Simulation summary

Task: estimate the r²SCAN result for Ru substituting for Al at the Σ3 (112)[1-10] symmetric tilt grain boundary in L12 Al3Sc (one solute atom per 1.64 nm²) (remark: not checked against measurements).
Answer: segregation energy from a substitutional site in bulk Al3Sc (negative if bound) (most stable site) -0.21 eV